Within DFT-r2SCAN, tetragonal KBi2TaO6 (No. 99) is found to have a conduction-band effective mass of 0.39 m0. Within GLLB-SC, orthorhombic LiBiSeTe (No. 31) is found to have a conduction-band effective mass of 0.31 m0.